Calculated properties

WSe2, sheet by optB88-vdW -> formation energy -0.46 eV per atom
Zn3SeTe2 (C222) by DFT-r2SCAN -> formation energy -0.48 eV per atom